Simulation summary

Ta₂Zn (space group Fmmm), uniaxial [010] strain of -1% / r2SCAN meta-GGA / maximum first-shell bond length around tantalum 3.594 angstrom / mean transverse strain ε_trans 0.327 %
InTaO₄ (space group Cmcm), ε_biax = -0.8% in the (001) plane / HSE06 hybrid DFT / maximum first-shell bond length around tantalum 1.893 angstrom / out-of-plane strain ε_⊥ for the (001) orientation 0.637 %
TaNb2VN4 (space group Pmm2), at 3 GPa / r2SCAN meta-GGA / maximum first-shell bond length around tantalum 2.176 angstrom / ΔV/V_0 -0.872 %
Ta₃ReS₆Se₂ (space group Imm2), ε_biax = +1.5% in the (010) plane / r2SCAN+D3(BJ) / maximum first-shell bond length around tantalum 2.582 angstrom / out-of-plane strain ε_⊥ for the (010) orientation -0.788 %
TiTa₃B₄ (space group Pmm2), uniaxial [001] strain of +1.2% / r2SCAN meta-GGA / maximum first-shell bond length around tantalum 2.634 angstrom / mean transverse strain ε_trans -0.234 %
Ta₉Ir (space group C2/m), uniaxial [010] strain of +1% / r2SCAN meta-GGA / maximum first-shell bond length around tantalum 3.315 angstrom / mean transverse strain ε_trans -0.347 %
Ta₃B₄ (space group Immm), ε_biax = +2.4% in the (001) plane / r2SCAN meta-GGA / maximum first-shell bond length around tantalum 2.510 angstrom / out-of-plane strain ε_⊥ for the (001) orientation -1.228 %
TaW5Mo (space group Fmm2), -4.5% biaxial strain in the (001) plane / r2SCAN meta-GGA / maximum first-shell bond length around tantalum 2.847 angstrom / out-of-plane strain ε_⊥ for the (001) orientation 4.020 %